Compound, System, Theory, Remark, Result
reaction MoO(acac)2* → MoO(acac)* + acac* on Mo(110), acac: acetylacetonate, harmonic transition-state theory on rev-vdW-DF2, "this method missed its lab check on barriers; the barrier may be far too high, as the path may not begin at the reactant's lowest pose", "log₁₀ of the forward rate constant k_f (s⁻¹) at 200 °C 7.9; log₁₀ of the forward rate constant k_f (s⁻¹) at 300 °C 8.9; log₁₀ of the forward rate constant k_f (s⁻¹) at 400 °C 9.7; log10(k_rev/s⁻¹) at 300 °C, per site at unit coverages 1.0"
the reaction Ru(Me-amd)2(CO)2* + H* → Ru(Me-amd)(CO)2* + HMe-amd* on Ru(0001), "HMe-amd: N,N'-dimethylacetamidine, Me-amd: N,N'-dimethylacetamidinate", harmonic transition-state theory on rev-vdW-DF2, "this method missed its lab check on barriers; the saddle is only one stage's, and another may be higher; DFT didn't follow the whole path", "log10 of the site-normalized forward rate constant in s⁻¹ at unit coverages, 200 °C 6.2; log10 of the site-normalized forward rate constant in s⁻¹ at unit coverages, 300 °C 7.6; log10 of the site-normalized forward rate constant in s⁻¹ at unit coverages, 400 °C 8.6; log10(k_rev/s⁻¹) at 300 °C, per site at unit coverages -2.0"